DFT results

Q: What does DD-PBE0 on HSE06 geometries give for the boron–magnesium complex (BSi–MgSi) in 4H-silicon carbide (P6₃mc, hexagonal) (4H polytype, charge 0, spin 3/2, on the quasi-cubic site of Si and the quasi-cubic site of Si, about C1 symmetry, nucleus: Mg with 4 C at 2.12 to 2.16 Å, part of the defect, 2.12 Å from the atom with the most spin) (remark: the ground state is unsure; the sign means little, as η is near 1)?
A: The magnesium-25 quadrupole coupling constant eQV_zz/h is 3.24 MHz.

Task: estimate the r2SCAN+rVV10 result for the etch step ClF3(g) → ClF (on 1 O) + 2 F (each on 1 W) (ClF3 breaking its Cl-F bond) on m-WO₃(001), clean surface (1.08 nm² cell) (remark: the saddle covers only part of the step; the saddle may be that of another motion).
Answer: zero-point vibrational energy correction to the barrier from the adsorbed state -0.04 eV and change in zero-point energy from the separated reactants to the transition state 0.00 eV

Q: What does r2SCAN+rVV10 give for an isolated Cu adatom on Pt(111) covered with 0.25 ML of S (remark: this method missed its lab check on metal adatoms; the program warned about an electronic state; the added element's arrangement is assumed)?
A: The adsorption energy relative to the free atom (negative = bound) is -3.168 eV.

Q: What does r2SCAN+rVV10 give for (001)-oriented polar orthorhombic HfO₂ (space group Pca2_1) between short-circuited titanium-terminated TiB₂(0001) electrodes (8 cation planes thick, AlB2-type TiB2 strained to fit the film, abrupt single-domain model, polarization counted from cubic fluorite, at the interface that the polarization points toward) (remark: not checked against measurements; the film reconstructed here)?
A: The interlayer spacing between the last cation layer of the film and the first electrode layer is 2.61 angstrom, the buckling of the first electrode layer is 0.20 angstrom, the net charge of the nearer electrode half by Bader partitioning, normalised to interface area is 6.03 e/nm², the mean Bader charge q_Bader of the film's outermost O is -1.39 e and the maximum protrusion of film oxygen beyond the film's outermost cations is 1.41 angstrom.

Q: What does HSE06 ΔSCF on r2SCAN+rVV10 geometries give for a C atom (bonded to 3 H, and to Al of the surface) of intact adsorbed GaMe3 on bare amorphous Al₂O₃ substrate (coverage 0.90 per nm²) (remark: its lab check passed, but had no case like this; one small patch, and a learned potential made the glass; partly dissociated, with a bond stretched by over 18%; at best metastable, as a reacted form is lower)?
A: The C 1s core-level binding energy (CLBE, from the surface's pre-adsorption vacuum level, aligned to one measured peak) is 289.75 eV.

Task: estimate the ωB97M-V with measured sublimation enthalpies result for the reaction MoCp(CO)2(NO)(g) + 4 O2(g) → Mo(s) + 4 CO2(g) + 3 CO(g) + 5/2 H2(g) + 1/2 N2(g) (remark: this method missed its lab check).
Answer: enthalpy change of the reaction at 298 K -17.76 eV

Q: What does rev-vdW-DF2 give for the reaction Ru(dmpd)2* → Ru(CH3C(CH)CHC(CH2)CH3)(dmpd)* + H* on Ru(10-15) precovered with 1.2 dmpd per nm² (1.69 nm² cell, dmpd: 2,4-dimethylpentadienyl) (remark: this method missed its lab check on clean surfaces' barriers; an adsorbed state may be short-lived)?
A: The transition-state energy relative to the adsorbed reactant is 0.25 eV.

Q: What does r2SCAN-D4//ωB97X-D3(BJ) give for the gas-phase protolysis Pt(CH3)3Cp + HCOOH → Pt(HCOO)(CH3)3 + CpH (remark: the same calculation in ωB97M-V missed its lab check on activation energies; the saddle lies below the separated products; part of the path wasn't followed, so the barrier may be higher)?
A: The enthalpy barrier at 298 K with respect to the free reactants on the singlet potential energy surface is 33.2 kJ/mol.